threefold-coordinated As with a dangling bond (bonded to three Ga) near the HfO₂/GaAs(110) interface, 1.2 Å into the GaAs from interface 2, the lower (110) face of GaAs against HfO2, total charge 0, reaction: As• + H2O → As-OH + H / RPBE (remark: one path at one site in one model; the released atom ends up bonded, not free; an end point may not be fully relaxed; more than one step, with one saddle converged; not checked against measurements) / TS energy referenced to the separated reactants, neutral dangling bond and gas-phase H₂O 2.19 eV
Ge_2Si≡Ge• near SiO₂ on relaxed Si₀.₂₅Ge₀.₇₅(001), 0.5 Å into the Si0.25Ge0.75 from interface 2, total charge 0, reaction: Ge• + H2O → Ge-OH + H / r2SCAN (remark: one path at one site in one model; the bonds that change differ from those named; the released atom ends up bonded, not free; may include a change elsewhere in the stack; not checked against measurements) / TS energy referenced to the separated reactants, neutral dangling bond and gas-phase H₂O 0.83 eV / energy of the reaction-path end point relative to the neutral dangling bond and H₂O at infinite separation 0.05 eV